Calculated properties

formula & space group & theory & remark & energy relative to the composition-weighted average of KTlCdSiS4 and KRbCdSiS4 in their I222 forms [meV/atom] \\
\hline
K2RbTlCd2Si2S8 & P222, orthorhombic & CAM-B3LYP & doubtful: it includes the strain energy of another functional's geometry & 0.664 \\